Calculated properties

1. the aqueous reaction SiH2(CH3)(SiH2OH) + H2O2 → SiH2(CH3)(OSiH2OH) + H2O, undissociated molecules at 1 mol/L in pure water, no explicit solvent: ωB97M-V/SMD//B3LYP-D4 (remark: checked against only a few measurements) free energy of reaction ΔG_r (T = 25 °C) -550.2 kJ/mol, ΔE_rxn (electronic) -566.6 kJ/mol